{"compound": "RuWSiGe3", "space_group": "No. 8", "method": "HSE06", "calculated energy gap [eV]": 0.00}